When CH2CCHCCH* → CHCCHCCH* + H* on Mo(321) is calculated with rev-vdW-DF2, the breaking C-H bond distance at the TS is 1.50 angstrom, the absolute value of the transition-state imaginary frequency, frozen slab is 1032 1/cm, the Q_ads^TS (Bader, net) is -2.21 e and the E_ZPE(TS) − E_ZPE(IS) is -0.14 eV.

We ran transition-state theory on r²SCAN+rVV10 on the reaction MoCl5 → MoCl4* + Cl* at a full inhibitor layer of acetic acid (bound by AcOH → C2H3O2* + H*; 3.2 per nm²) on clean C54-TiSi2(001) surface (surface cell area 1.57 nm², p = 10 Pa) (remark: not checked against measurements; an unconfirmed saddle; other bonds change too; the slab has a lower form; with estimated vibrations) and found that its log10 of the backward rate constant (s⁻¹) at 400 °C is -0.6.